| Formula | Symmetry | Case | Functional | Remark | Result | measured |
|---|---|---|---|---|---|---|
| ScSe | P63/mmc | - | PBEsol | - | ΔHf -1.69 eV atom⁻¹ | - |
| cubic GePo | P2₁3 | carriers: holes | HSE06 with spin-orbit coupling where it matters, at 300 K | - | HSE06 hole DOS mass 0.71 m0 | - |
| monoclinic NO₃Br | P2₁/m | - | rev-vdW-DF2 | - | ΔHf -0.13 eV atom⁻¹ | - |
| trigonal Na₂Sr₂N | P-3m1 | (01-19)-oriented surface | r²SCAN | perhaps lowered by a distortion | surface energy 0.34 J/m2 | - |
| tetragonal ZnBeSi₂N₄ | I-4 | temperature: 300, grain: 20 | r²SCAN | - | κph ∥ c (300 K, BTE, r2SCAN) 59.97 W/(m K) | - |
| Sr9Cd4Bi8Te | Pbam | temperature: 300 | r²SCAN+rVV10 | - | proportion of heat-carrying phonon scattering due to four-phonon interactions in an r2SCAN BTE calculation at 300 K 13.9 %; phonon mean free path at 50% cumulative lattice thermal conductivity at 300 K (BTE, r2SCAN) 16.4 nm | - |
| tetragonal Pd₃SeS₂ | P4₂/mmc | - | r²SCAN+rVV10 | - | compression modulus 107 GPa | - |
| NiAs-type MgSe | P6₃/mmc | - | r²SCAN | - | ΔHf -1.45 eV atom⁻¹ | MgSe (rocksalt, Fm-3m): formation enthalpy = -272.3 kJ/mol (298 K) |
| tetragonal HfTaWB₂ | P4/mbm | - | r²SCAN, harmonic | - | frequency of the lowest-lying optic mode at the Brillouin-zone centre (r²SCAN, imaginary taken as negative) 130 1/cm; frequency of the top phonon branch at Γ at the r2SCAN level, ignoring LO-TO splitting 607 1/cm; lowest phonon frequency at cell-doubling wave vectors from r2SCAN (negative values denote imaginary modes) 87 1/cm; largest imaginary phonon frequency (r2SCAN, given as negative, 0 if none) 0 1/cm; highest phonon frequency calculated with r2SCAN 607 1/cm; ⟨ωph⟩ (r2SCAN) 315 1/cm | - |
| tetragonal Ag₂MgGeS₄ | I-42m | - | HSE06 | - | calculated minimum direct band gap 2.00 eV | - |
| MnP-type VS | - | spin-restricted | r²SCAN | - | mass per unit volume 5.10 g/cc; energy of cohesion 4.85 eV atom⁻¹; DOS at the Fermi level 0.897 per eV per atom | VS (hexagonal, P63/mmc): density = 4.89 g/cm³ (theoretical density) |
| Zn3BeSi2O8 | C2 | (100) surface | r²SCAN | - | surface energy 1.10 J/m2 | - |